Calculated properties

crystal	system	theory	remark	result
bare Mo(110)	band of the symmetric Mo-N stretch of NH2 bonded to two Mo (one mode per cell) at the reacting site after the step NH3 → NH2* + H* (NH3 dissociates at a bond to H), 1.1 nm² cell	r²SCAN+rVV10	the product may have lower forms	bond length averaged over the stretching bonds 2.170 Å; Cartesian force constant of the bonded pair projected onto the bond axis 7.6 eV/Å²
bare Ir(111) surface	band of the antisymmetric C-H stretch of CH3 bonded to Si (6 modes per cell) at the reacting site before the step Cl* + SiMe3* → SiMe3Cl (earlier: SiMe3Cl dissociates at its bond to Cl), 1.0 nm² surface cell	PBEsol	-	bond length averaged over the stretching bonds 1.106 Å
bare Ru(0001)	band of the symmetric N-H stretch of NH2 bonded to two Ru (one mode per cell) at the reacting site before the step NH2* → NH* + H* (earlier: NH2 is adsorbed alone), 1.0 nm² cell	rev-vdW-DF2	-	bond length averaged over the stretching bonds 1.027 Å
α-cristobalite SiO2(101) with 4.9 single silanols per nm²	band of the antisymmetric Hf-N stretch of N bonded to two C and Hf (mixed with the rock of CH3 bonded to N; symmetric N-C stretch of CH3 bonded to N; one mode per cell) at the reacting site after the step La-O-H* + Hf(NMe2)4 → La-O-Hf(NMe2)3* + HNMe2 (earlier: LaCp3 binds at O-H and loses Cp as CpH, then H2O replaces the grafted group's Cp with OH, releasing CpH (twice)), 1.6 nm² cell	rev-vdW-DF2	other bonds also changed, which the equation doesn't show; the product may have lower forms	bond length averaged over the stretching bonds 2.045 Å
hydroxyl-covered (0001) face of alpha-Al2O3 with 15.3 bridged OH groups/nm²	band of the symmetric Mo-F stretch of F bonded to Mo (one mode per cell) at the reacting site after the step O-MoF5* + H2O → O-MoF4(OH)* + HF (earlier: MoF6 binds at O-H and loses F as HF), 1.4 nm² surface cell	rev-vdW-DF2	the product may have lower forms	bond length averaged over the stretching bonds 1.907 Å
β-Si3N4(0001) surface terminated with 6.0 NH2 and 6.0 NH per nm²	band of the Si-N stretch of NH2 bonded to Si (one mode per cell) at the reacting site before the step N-Hf(NH2)(NMe2)2* + NH3 → N-Hf(NH2)2(NMe2)* + HNMe2 (earlier: Hf(NMe2)4 binds at N-H and loses NMe2 as HNMe2, then NH3 replaces the grafted group's NMe2 with NH2, releasing HNMe2), 1.5 nm² surface cell	PBEsol	-	bond length averaged over the stretching bonds 1.713 Å
clean β-Ga2O3(010) slab	band of the antisymmetric C-H stretch of CH3 bonded to N (mixed with the C-H stretch of CH3 bonded to Si; the lower in wavenumber of 2 such; 2 modes per cell) at the reacting site after the step SiMe3(NMe2) → SiMe3* + NMe2*, 1.4 nm² surface cell	rev-vdW-DF2	the product may have lower forms	bond length averaged over the stretching bonds 1.102 Å
Si(100)-(2×1), with one OH and one H on each dimer, and every OH on the same side of the row	band of the O-H stretch of OH bonded to Si (one mode per cell) at the reacting site before the step O-H* + O-MoO2Cl* → (O)2MoO2* + HCl (earlier: MoO2Cl2 binds at O-H and loses Cl as HCl), 1.2 nm² cell	PBEsol	another conformer than in r2SCAN+rVV10	bond length averaged over the stretching bonds 0.973 Å
clean AlN(10-10)	band of the antisymmetric N-C stretch of CH3 bonded to N (mixed with the rock of CH3 bonded to N; the 2nd highest in wavenumber of 3 such; one mode per cell) at the reacting site after the step Hf(NMe2)4 → Hf(NMe2)3* + NMe2*, 0.9 nm² surface cell	r²SCAN+rVV10	the product may have lower forms	bond length averaged over the stretching bonds 1.466 Å; Cartesian force constant of the bonded pair projected onto the bond axis 18.7 eV/Å²; proportion of the band due to the named motion 50 %
Si0.5Ge0.5(100) with OH bonded to each dimer's Si and H bonded to its Ge, alternating from side to side along the dimer row	band of the antisymmetric Hf-Cl stretch of Cl bonded to Hf (mixed with the motion of the slab's own bonds; 2 modes per cell) at the reacting site after the step O-H* + HfCl4 → O-HfCl3* + HCl, 1.2 nm² surface cell	r²SCAN+rVV10	one random arrangement of the alloy; the product may have lower forms	bond length averaged over the stretching bonds 2.318 Å; Cartesian force constant of the bonded pair projected onto the bond axis 15.5 eV/Å²
bare surface of amorphous InGaZnO4	band of the symmetric C-H stretch of CH3 bonded to Ga (one mode per cell) at the reacting site before the step AlMe2* → AlMe* + Me* (earlier: AlMe3 monomer dissociates at its bond to Me), 1.2 nm² surface cell	rev-vdW-DF2	one small patch, and a learned potential made the glass	bond length averaged over the stretching bonds 1.100 Å
bare rutile SnO2(110)	band of the Hf-Cl stretch of Cl bonded to Hf (one mode per cell) at the reacting site after the step HfCl4 → HfCl3* + Cl*, 1.3 nm² cell	rev-vdW-DF2	the product may have lower forms	bond length averaged over the stretching bonds 2.312 Å
bare Rh(111) surface	band of the Ti-Cl stretch of Cl bonded to Ti (one mode per cell) at the reacting site after the step TiCl4 → TiCl3* + Cl*, 1.0 nm² surface cell	rev-vdW-DF2	the product may have lower forms	bond length averaged over the stretching bonds 2.219 Å
OH-terminated wurtzite ZnO(0001) (5.6 bridging OH nm⁻²)	band of the Zn-O stretch of OH bonded to Hf and Zn (mixed with the Zn-O stretch of O bonded to Hf and Zn; one mode per cell) at the reacting site after the step O-H* + HfCl4 → O-HfCl3* + HCl, 1.1 nm² surface cell	r²SCAN+rVV10	the slab has an unscreened polarization field; the product may have lower forms	bond length averaged over the stretching bonds 1.971 Å; Cartesian force constant of the bonded pair projected onto the bond axis 5.5 eV/Å²; proportion of the band due to the named motion 78 %
hydroxylated m-HfO2(-111) (2.3 terminal OH and 2.3 μ-OH per nm²)	band of the antisymmetric In-C stretch of CH3 bonded to In (one mode per cell) at the reacting site after the step O-H* + InMe3 → O-InMe2* + CH4, 1.3 nm² surface cell	r²SCAN+rVV10	the product may have lower forms	bond length averaged over the stretching bonds 2.152 Å
bare Pt(111)	band of the Ru-O stretch of O bonded to Ru (one mode per cell) at the reacting site after the step RuO4 → RuO3* + O*, 1.1 nm² cell	PBEsol	the product may have lower forms	bond length averaged over the stretching bonds 1.677 Å
hydroxylated bixbyite In2O3(111) slab carrying 3.4 bridge-bonded OH per nm²	band of the O-H stretch of hydrogen-bonded OH bonded to three In (one mode per cell) at the reacting site after the step O-H* + HfCl4 → O-HfCl3* + HCl, 1.8 nm² surface cell	rev-vdW-DF2	the product may have lower forms	bond length averaged over the stretching bonds 0.988 Å